DFT-HSE06 run on Rb3LaPu2S6 in C2/m finished: theoretical band gap = 2.15 eV
r²SCAN+rVV10 run on cesium potassium sodium antimonide (CsKNaSb) in No. 164, 121Sb Mössbauer spectrum finished: antimony isomer shift referenced to InSb = 1.01 mm/s, Sb Mössbauer quadrupole coupling constant e²qQ = 0.39 mm/s, main component Vzz of the EFG tensor at Sb = -0.90 ×10²¹ V/m², ηQ(Sb) = 0.00